Crystal	Symmetry	Case	Theory	Surface energy [J m-2]
FeCo3Pd3	Imm2	(100) surface, 5.3 Å film	EAM (force field)	1.9